First-principles data

orthorhombic mercuric oxide, biaxial ε∥ = +1%, (001) plane
functional: evGW0@r2SCAN
computed Eg^dir: 3.242 eV